Calculated properties

[LAK on r2SCAN geometries] InGaZnO4 with an amorphous structure, O atom (bonded to 1 Ga and 3 Zn; 1.97 Å from the defect) at interstitial H (charge +1; as a hydroxyl; nearest metals Zn at 2.3 Å, In at 2.5 Å, In at 2.6 Å, Ga at 2.8 Å and Zn at 3.0 Å) (remark: such values missed their lab check; a learned potential made the glass; the sign means little, as η is near 1): C_Q(¹⁷O) = -3.46 MHz